Computed values

PET-OMat-S (machine-learned potential) predicts that Sc substituting for Ti (site 1 of 3) in HfTi3C2As2 (space group P3m1) (1 in 12) has a substitution energy of 0.2 eV.
GGA-PBEsol gives ordered In₀.₅Al₀.₅P₀.₅Sb₀.₅ (space group P3m1, #156) a theoretical band gap of 0.0 eV.
PET-OMAD-S (machine-learned potential) predicts that Bi substituting for Sb in Ca2Pd6Sb3 (space group P31m) (1 in 9) has a substitution energy of 0.8 eV.
r2SCAN+D3(BJ) gives Hf₂ZrSe₆ (space group C2/m, #12) a unit cell dimension a of 13.98 angstrom, a unit-cell edge length b of 3.760 angstrom, a c-axis lattice parameter of 8.982 angstrom, a mass density of 6.742 g/cc, an average nearest-neighbour interatomic distance of 2.664 angstrom and a conventional-cell β of 105.8 °.
r2SCAN+D3(BJ)-ATM+SOC gives neutral V_Ag in YPtAg₂ (space group I4/mmm, #139) (36-atom cell, from the pure elements) (remark: doubtful: it includes the strain energy of another functional's geometry) an E_f of 0.9 eV.
r2SCAN+D3(BJ)-ATM predicts that neutral V_Ta (site 1 of 2) in TaTe₃ (space group P2₁/m, #11) (32-atom cell, Ta-rich) (remark: doubtful: it includes the strain energy of another functional's geometry) has an E_f of 2.6 eV.
GGA-PBEsol predicts that ordered TiNb₄Ge₁.₅Si₁.₅ (space group P1, #1) has a DOS within ~0.4 eV of E_F of 0.665 states/eV per atom.
rVV10 predicts that a freestanding sheet of niobium(IV) telluride (space group P-6m2, #187) (1 layer) has an enthalpy of formation of -0.2 eV atom⁻¹.
GGA-PBEsol gives Hf_Ca in Ca₂Pt₇GaSi₃ (space group I-4m2, #119) (1 in 4) a substitution energy of 0.6 eV.
TM gives Pb_Au in K₃Au₃As₂ (space group R-3m, #166) (1 in 12) (remark: doubtful) a net spin magnetisation per cell of 0.333 Bohr magnetons and a maximum local spin moment of 0.072 Bohr magnetons.
MACE-MPA-0+D3(BJ) (machine-learned potential) predicts that U₂S₃OCl₄ (space group R3m, #160) has a G_H of 12.79 GPa, an isotropic Young's modulus in the Voigt–Reuss–Hill (VRH) scheme of 31.89 GPa, a highest zone-center phonon frequency of the computed cell of 932.2 1/cm and a VRH Poisson's ratio of 0.247.
r2SCAN+D3(BJ) gives a freestanding sheet of TiGeTe₆ (space group C2/m, #12) (1 layer) an electron affinity (EA) of 4.3 eV.
GGA-PBEsol predicts that La₃CrAl₃Ge₂ (space group P-62m, #189) has a theoretical band gap of 0.0 eV.
PBEsol+DMFT predicts that S substituting for O (next to 2 Cr, 1 Sc and 1 Zn) in ScZnCrO4 (space group Imma) (1 in 16) has a largest local d moment surviving at long times in the paramagnet of 2.908 Bohr magnetons and a highest instantaneous on-site magnetic moment of the d electrons of 3.074 Bohr magnetons.
HSE predicts that a (10-10)-oriented Pd₅Sn surface (space group R32, #155) (4.2 Å film) has a theoretical band gap of 0.0 eV.
r²SCAN gives Y4GaAu3 (space group Cm) an enthalpy of formation of -0.9 eV atom⁻¹.